First-principles data

We ran DFT-HSE06 on zinc substituting for germanium in rutile GeO2 (P42/mnm) (charge 0, spin 1, about Cs symmetry) and found that its net spin on all the Ge atoms is -0.04 electrons, its net spin on all the O atoms is 1.88 electrons and its net spin on all the Zn atoms is 0.16 electrons.

When mercury substituting for silicon in zinc-blende Si0.5Ge0.5 (an ordered alloy, charge +1, spin 3/2, about Td symmetry) is calculated with DFT-HSE06 (remark: the ground state is unsure; probably depends on the cell's size; sensitive to the k-mesh), the net spin on all the Ge atoms is 1.80 electrons, the net spin on all the Hg atoms is 0.34 electrons and the net spin on all the Si atoms is 0.86 electrons.

We ran DD-PBE0 on HSE06 geometries on germanium substituting for yttrium next to germanium substituting for yttrium in cubic Y2O3 (Ia-3) (charge +1, spin 1/2, on the Y site with 6 O at a mean 2.28 Å and the Y site with 6 O at a mean 2.28 Å, about C1 symmetry) (remark: this charge is never the stable one) and found that its net spin on all the Ge atoms is 0.50 electrons, its net spin on all the O atoms is 0.47 electrons and its net spin on all the Y atoms is 0.03 electrons.

When Ge on Zr's site next to Sc on Zr's site in monoclinic ZrO2 (P21/c) (charge 0, spin 1/2, about C1 symmetry) is calculated with DFT-HSE06 (remark: a lower, rearranged state exists), the net spin on all the Ge atoms is -0.01 electrons, the net spin on all the O atoms is 1.03 electrons, the net spin on all the Sc atoms is 0.00 electrons and the net spin on all the Zr atoms is -0.03 electrons.

We ran DD-PBE0 on HSE06 geometries on germanium substituting for silicon next to germanium substituting for silicon in beta-Si3N4 (charge -1, spin 1/2, about C1 symmetry) (remark: this charge is never the stable one) and found that its net spin on all the Ge atoms is 0.35 electrons, its net spin on all the N atoms is 0.49 electrons and its net spin on all the Si atoms is 0.16 electrons.

We ran DFT-HSE06 on silicon at a substitutional site next to a hydrogen interstitial defect in Ge (at the measured lattice, charge 0, spin 1/2, about C3v symmetry) (remark: this charge is never the stable one; probably depends on the cell's size) and found that its net spin on all the Ge atoms is 0.74 electrons, its net spin on all the H atoms is 0.09 electrons and its net spin on all the Si atoms is 0.16 electrons.